Simulation summary

## monoclinic Cu3In2CmO6 (space group No. 12), temperature: 300, grain: 50, mass of: Cm, mass: 175.0
Boltzmann equation in the hybrid HSE06, with Cm's mass set to 175 results
average phonon linewidth-to-frequency ratio at 300 K from the HSE06 Boltzmann transport equation with the mass of one element altered: 2.13 %
off-diagonal share of the phonon thermal conductivity at 300 K in an HSE06 BTE calculation with the mass of one atomic species changed: 3.28 %
four-phonon scattering fraction for heat-carrying phonons at 300 K (BTE, HSE06, one element's mass changed): 9.1 %
Λ50% of κL accumulation (300 K, BTE, HSE06, one element's mass changed): 58.1 nm

## tetragonal CuBeO2 (space group No. 131), temperature: 300, mass of: Be, mass: 27.0
Boltzmann equation in the hybrid HSE06, with Be's mass set to 27 results
average phonon linewidth-to-frequency ratio at 300 K from the HSE06 Boltzmann transport equation with the mass of one element altered: 0.57 %
off-diagonal share of the phonon thermal conductivity at 300 K in an HSE06 BTE calculation with the mass of one atomic species changed: 0.58 %
four-phonon scattering fraction for heat-carrying phonons at 300 K (BTE, HSE06, one element's mass changed): 3.2 %
Λ50% of κL accumulation (300 K, BTE, HSE06, one element's mass changed): 77.0 nm

## tetragonal ZnMnSe2 (space group No. 122), temperature: 300, mass of: Zn, mass: 184.0
Boltzmann equation in the hybrid HSE06, with Zn's mass set to 184 results
average phonon linewidth-to-frequency ratio at 300 K from the HSE06 Boltzmann transport equation with the mass of one element altered: 1.69 %
off-diagonal share of the phonon thermal conductivity at 300 K in an HSE06 BTE calculation with the mass of one atomic species changed: 1.25 %
four-phonon scattering fraction for heat-carrying phonons at 300 K (BTE, HSE06, one element's mass changed): 15.9 %
Λ50% of κL accumulation (300 K, BTE, HSE06, one element's mass changed): 415.4 nm